Calculated properties

| Formula | Space group | System | Functional | Remark | Result | experiment |
|---|---|---|---|---|---|---|
| berndtite (tin disulfide) | P-3m1 | under +3% shear between [11-20] and [1-100] | PBE+D3(BJ) | - | lowest optical phonon frequency at Γ (imaginary shown as negative) 191.6 cm-1 | - |
| HfSSe | P-6m2 | - | PET-OMat-S (machine-learned potential) | doubtful: it includes the strain energy of another functional's geometry | formation energy per atom -1.24 eV per atom | - |
| InAlPSb | P-4m2 | -3% uniaxial strain along [100] | WC | - | V/N 27.1 Å³/atom | - |
| VReSe2S2 | - | isolated sheet, +0.5% in-plane uniaxial strain perpendicular to the shortest lattice vector | PET-OMAD-S+D3(BJ) (machine-learned potential) | - | energy difference ΔE with respect to the unstrained lattice 0.288 meV per atom; uniaxial stress (tension positive) 0.577 N/m | - |
| tetragonal Nd2ZnVO6 | P4/mmm | - | MACE-MPA-0 (machine-learned potential) | - | V/N 12.0 Å³/atom | - |
| tetragonal CsScF4 | I-4m2 | using the CsGaF4 cell parameters | PBEsol | doubtful | average nearest-neighbor distance ⟨dNN⟩ 2.083 Å; average distance from the Sc site to its 4 nearest neighbors 1.904 Å | - |
| trigonal Cd5ZnO6 | P-3m1 | - | PBEsol+D3 | - | V/N 12.3 Å³/atom | - |
| monoclinic IrCo3GeSi3 | Pm | - | SevenNet-0 (machine-learned potential) | - | formation energy per atom -0.52 eV per atom | - |
| hexagonal MoSeTe | P63mc | +1% (0001) biaxial strain, out-of-plane dimension fixed | PET-OMat-S+D3(BJ) (machine-learned potential) | - | energy difference ΔE with respect to the unstrained lattice 2.652 meV per atom; direction-averaged in-plane stress σip (positive for tension) 1.922 GPa | - |
| tetragonal Li2TaNbSe6 | P4/m | at 6 GPa | PBEsol | - | electronic density of states near the Fermi level (within about 0.2 eV) 0.261 states/eV per atom | - |
| orthorhombic Pd3Ag3Sn2 | Pmm2 | - | MACE-MPA-0 (machine-learned potential) | without LO-TO splitting | ω_max(Γ) 157 cm-1 | - |
| BaSrTi2O6 | Pm | at 3 GPa | rSCAN | - | calculated bandgap 2.36 eV | Ba0.5Sr0.5TiO3 (alloy, Pm-3m): optical gap = 3.05 eV (film, spin-coated at 5500 rpm on Si, annealed at 850 C, Tauc plot from reflectance) |